First-principles data

silver chromite [C2/m, no. 12], -3% biaxial strain in the (100) plane by GGA-PBEsol → unit-cell parameter a 5.062 Å, b lattice parameter 2.876 Å, cell parameter along the c axis 6.242 Å, density ρ 7.121 g/cc, mean nearest-neighbor separation 1.982 Å, shortest Ag–X distance (X in the first shell) 2.075 Å; vs measured: unstrained AgCrO2 (delafossite type, R-3m): density 6.63 g/cm³